First-principles data

## FePtSi₂ [P2₁, No. 4]
PBEsol results
shortest distance between two atoms: 2.375 Å

## Hf₂ZrTiO₈ [P-42m, No. 111], Tiᵢ (q = 0), 24-atom supercell, elemental reference states
PBE results
remark: doubtful: it includes the strain energy of another functional's geometry
formation energy: 2.2 eV

## HfVO₄(110) [I4₁md, No. 109], 7.1 Å thick layer
r²SCAN results
largest spin moment on one atom: 1.586 μB

## Sr₂TiSnO₆ [Fm-3m, No. 225]
PBEsol results
volume: 13 Å³ per atom

## InAlO₃(11-20) [R3m, No. 160], 8.1 Å thick layer
WC results
remark: doubtful: it includes the strain energy of another functional's geometry
surface energy: 1.5 J/m²

## FeRh2Sb [I4/mmm]
PBE results
lattice constant a: 4.046 Å
lattice constant c: 7.379 Å
density: 10.54 g/cm³
mean distance to the nearest neighbour: 2.738 Å
shortest distance between two atoms: 2.738 Å
observed: a = 5.75 Å (tetragonally distorted Heusler, axis of the distorted Heusler cell)

## BAlAsBi(11-20) [R3m, No. 160], 3.9 Å thick layer
LDA results
ionization potential: 5.2 eV

## TiNb₂Al₉(100) [C2/m, No. 12], 6.8 Å thick layer
r2SCAN+rVV10 results
density of states within about 0.2 eV of the Fermi level: 0.594 states/eV per atom

## GeSiCSn(11-20) [P3m1, No. 156], 7.5 Å thick layer
PBEsol results
ionization potential: 4.6 eV

## CoNiSi₄(11-20) [R-3m, No. 166], 7.5 Å thick layer
PBEsol results
work function: 5.0 eV

## SiSn(100) [Imm2, No. 44], 8.4 Å slab, dangling bonds saturated with H
r²SCAN results
electron affinity: 3.4 eV

## Ta₃W₂Cr₃N₄ [P4mm, No. 99]
PBE results
lattice constant a: 3.026 Å
lattice constant c: 15.01 Å